Computed values

According to CHGNet 0.3.0 (machine-learned potential), Na2LiMoO3F3 (R3) has a bulk modulus of 40 GPa.

According to r2SCAN, a (100)-oriented surface of CsPb2Cl5 (Immm) (8.7 Å film) has an electron affinity of 2.85 eV.

At the HSE12s level, Sn at the Al position (site 1 of 4) in NiCu5Al4 (P3m1) (25% Sn) shows a spin polarisation near the Fermi level of -6.08 %.

At the LDA level, HfZr2W3N6 (P3) shows a density of states within about 0.4 eV of the Fermi level of 0.174 states/eV per atom.

At the HSE03 level, a (110)-oriented surface of Ca3SnSe4 (P4/mmm) (14.7 Å film) shows a calculated smallest direct gap of 1.003 eV.

According to WC, Mg3WPt12 (P4/mmm) has a density of states within about 0.4 eV of the Fermi level of 0.696 states/eV per atom.

According to vdW-DF3-opt2, Pt at the Pd position in SrPd2GeP (I4mm) (1 in 10) (remark: doubtful: it includes the strain energy of another functional's geometry) has a substitution energy of 0.02 eV.

At the HSE06 level, a neutral Ag vacancy (next to 5 Ag and 7 Cu) in Ag3Cu4 (P1) (35-atom cell) shows a density of states within about 0.4 eV of the Fermi level of 0.234 states/eV per atom.

According to r2SCAN, La6C2BiSb (Fm-3m) has a volume of 28.2 Å³ per atom.

At the optPBE-vdW level, a neutral Se vacancy (site 1 of 4) in Ta3ReSe8 (Imm2) (24-atom cell) shows a density of states within about 0.4 eV of the Fermi level of 0.485 states/eV per atom.

According to HSE06, a neutral Si vacancy in PtNi3GeSi3 (R3) (32-atom cell) has a density of states within about 0.4 eV of the Fermi level of 0.247 states/eV per atom.

At the r2SCAN level, a (10-10)-oriented surface of Sc3Pt3CuGe2 (P-62m) (22.7 Å film) shows a work function of 3.91 eV.

At the PBEsol level, a (100)-oriented surface of CoPt2Ni (I4/mmm) (3.8 Å film) shows a density of states within about 0.2 eV of the Fermi level of 1.556 states/eV per atom, a spin polarisation near the Fermi level of -67.10 % and a largest spin moment on one atom of 2.076 μB.

At the r2SCAN level, a neutral Zn vacancy (site 2 of 3) in LaHf2Zn9 (R-3m) (36-atom cell) shows a mean outward shift of the defect site's first shell of neighbours of 0.000 Å and a largest shift of a host atom of 0.200 Å.

According to PBEsol, a neutral Sc-on-In antisite (13-fold site) in SrSc2In3 (P4/mmm) (24-atom cell, from the pure elements) has a defect formation energy of 1.32 eV.

At the GW (G0W0@r2SCAN) level, RbInSe2 (C2/m) shows a calculated band gap of 2.11 eV.

At the r2SCAN+SOC level, CaZn2Bi2 (P-3m1) shows an energy of formation of -0.34 eV per atom.

According to r2SCAN, Li at the Zn position (4-fold site) in Zn2TiO4 (Imma) (1 in 8) has a lattice constant a of 5.867 Å, a lattice constant b of 5.930 Å, a lattice constant c of 8.696 Å, a mean distance from the doped site to its 4 nearest neighbours of 2.008 Å and a change in volume per atom of -0.429 %.

At the PBEsol+DMFT level, Ga at the Al position in Nb6WAl (Pm-3) (1 in 4) shows a largest lasting moment of a d shell in the paramagnet of 0.072 μB and a largest instantaneous moment of a d shell of 1.735 μB.

According to SOGGA, La2AuZnSi2 (P-6m2) has a density of states within about 0.4 eV of the Fermi level of 0.684 states/eV per atom.

According to r2SCAN, a neutral C interstitial defect in WPt12 (Im-3) (26-atom cell) has a density of states within about 0.4 eV of the Fermi level of 0.925 states/eV per atom.

At the HSE06 level, Ir at the Sn position in alpha-SnS (Pnma) (1 in 16) shows a lattice constant a of 11.65 Å, a lattice constant b of 4.005 Å, a lattice constant c of 4.301 Å, a mean distance from the doped site to its 3 nearest neighbours of 2.384 Å and a change in volume per atom of -0.962 %.

At the r2SCAN level, a (001)-oriented surface of Fe2Pt (I41/amd) (22.6 Å film) shows a net moment of 2.18 μB per atom.

At the HSE06+D3(BJ) level, VCl3 (C2/m) shows a largest spin moment on one atom of 1.839 μB.

According to r2SCAN, Zr3TiN4H4 (I4mm) has a density of 4.715 g/cm³, a mean distance to the nearest neighbour of 2.132 Å, a lattice constant a of 5.191 Å, a lattice constant c of 9.974 Å, a mean distance from Zr to its 8 nearest neighbours of 2.232 Å and a mean distance from Ti to its 8 nearest neighbours of 2.226 Å.

According to r2SCAN+D3(BJ)-ATM+SOC, the (100) surface of NbAsO5 (P4/n) (13.2 Å film) has an electron affinity of 5.17 eV.

According to r2SCAN+rVV10, a two-dimensional crystal of SnSi4C3Ge2 (Imm2) (1 layer) (remark: doubtful: differences from other cells or methods may come from unequal k-meshes, smearings or other settings) has a density of states within about 0.2 eV of the Fermi level of 0.150 states/eV per atom.

According to r2SCAN, a (110)-oriented surface of FeCoNi (P4/mmm) (6.9 Å film) has a density of states within about 0.2 eV of the Fermi level of 0.772 states/eV per atom, a spin polarisation near the Fermi level of -59.78 % and a largest spin moment on one atom of 3.137 μB.

At the optB88-vdW level, Ni4GeSi (P4mm) shows a density of states within about 0.4 eV of the Fermi level of 0.305 states/eV per atom.

According to MACE-MPA-0 (machine-learned potential), a neutral Ge vacancy (site 8 of 8) in Sn7SiGe8 (Cm) (48-atom cell, from the pure elements) (remark: doubtful: a label or description may not fit the structure that was computed) has a defect formation energy of 0.03 eV.

According to r2SCAN, a (101)-oriented surface of Hf4FePt (P4/mcc) (4.2 Å film) has a mean distance to the nearest neighbour of 2.494 Å, a distance between the film's outermost nuclei of 2.562 Å and a shortest distance between two atoms of 2.355 Å.

At the r2SCAN+rVV10 level, O at the F position (5-fold site) in FrRbMnF5 (Pmmm) (1 in 20) shows a net spin moment of the cell of 1 μB and a largest spin moment on one atom of 3.410 μB.